Formula; Symmetry; System; Theory; Remark; Principal ²⁷Al hyperfine value (smallest in size) [MHz]; Principal ²⁷Al hyperfine value (middle in size) [MHz]; Principal ²⁷Al hyperfine value (largest in size) [MHz]
wurtzite AlN; P63mc; Ga on Al's site next to a vacancy of Al, charge -1, spin 1, about C1 symmetry, nucleus: Al with 4 N at 1.86 to 1.89 Å, 3.8 Å from the atom with the most spin, mean of 2 alike; DFT-HSE06; the isotropic part lacks core polarization; -12.9; -14.7; -14.9
α-Al2O3; R-3c; F on O's site next to F on O's site, charge -1, spin 1/2, about C1 symmetry, nucleus: Al with 5 O at 1.84 to 2.06 Å, 2.61 Å from the atom with the most spin; DFT-HSE06; "this charge is never the stable one; the isotropic part lacks core polarization"; 530; 531; 596